Calculated properties

According to HSE06, an As dangling bond (backed by one As, one Ga and one In) with O in place of the As near the interface of Al2O3 on As-terminated In0.5Ga0.5As(001) (0.9 Å into the In0.5Ga0.5As from interface 1, the upper As-terminated (001) face of In0.5Ga0.5As against Al2O3) (remark: one site in one model; includes a wider rearrangement of the stack; not checked against measurements) has a passivation reaction energy (negative if exothermic) exchanging atoms with O2 molecules and grey As (Fermi level at mid-gap of In0.5Ga0.5As) of -1.44 eV.